| Crystal | System | Functional | Remark | Lower limit of log10 r_uptake(Ru(0001)) − log10 r_uptake(SiOCH) at 250 °C | Lower limit of log10 r_uptake(Ru(0001)) − log10 r_uptake(SiOCH) at 350 °C | Upper limit of the common logarithm of the uptake rate on Ru(0001) divided by that on SiOCH, 250 °C | Upper limit of the common logarithm of the uptake rate on Ru(0001) divided by that on SiOCH, 350 °C |
|---|---|---|---|---|---|---|---|
| bare Ru(0001) versus methylated amorphous SiO2 (a model of SiOCH), with 2.8 Si-CH3 and 1.4 OH per nm² | initial uptake of tricarbonyl(trimethylenemethane)ruthenium after the inhibitor N,N-dimethylaniline (100 Pa; a layer with a one-molecule gap in each cell wherever it stays), precursor partial pressure 10 Pa | transition-state theory on rev-vdW-DF2//r2SCAN+rVV10 (no better than guessing on published processes) | this method missed its lab check on sticking probabilities; first steps on ideal surfaces, not a film's selectivity; one patch of a glass that a learned potential made; the limits are for a further step that takes 1 s or no time; the slab may have a lower form; this approach missed its lab check on selectivity; uptake on Ru(0001) may be too high; uptake on SiOCH may be too low | 9.9 | 9.0 | 12.3 | 13.1 |